DFT results

compound, space group, functional, remark, relative energy E_rel (reference: I4̄2d ordering) [meV per atom]
AgInS2, Pmm2, GGA-PBEsol, -, 9.223
orthorhombic ZnSnP₂, Pmn2₁, GGA-PBEsol, doubtful: it includes the strain energy of another functional's geometry, 50.26
AgGaS2, P-4m2, LDA, doubtful: it includes the strain energy of another functional's geometry, 30.18
ZnSiP2, Ama2, PET-MAD-S 1.6 (machine-learned potential), -, 58.98